First-principles data

Compound; Symmetry; Case; Method; Remark; Result
monoclinic YScTa2O8; P2; -0.8% uniaxial strain along [010]; GGA-PBE; doubtful; hole eff. mass (directional harmonic avg.) 2.463 mₑ
SnGeSi2O8; C2; +2% uniaxial strain along [100]; GGA-PBE; -; "hole eff. mass (directional harmonic avg.) 3.449 mₑ; energy difference ΔE with respect to the unstrained lattice 0.463 meV/atom; uniaxial stress (tension positive) 0.623 GPa"
baddeleyite-type hafnia; -; -1.5% biaxial strain in the (010) plane; WC; -; hole eff. mass (directional harmonic avg.) 2.598 mₑ
orthorhombic Cd2ZnTe3; Imm2; -; GGA-PBEsol; -; hole eff. mass (directional harmonic avg.) 0.161 mₑ